Calculated properties

TlHS (P21, no. 4) by HSE06+D3 → volume 21.4 Å³/atom
AlNaO2 (P4/nmm, no. 129) by r²SCAN, of the electrons alone → refractive index 1.603, birefringence 0.052; vs expt.: AlNaO2 (Pna21): refractive index = 1.566 (at 589 nm)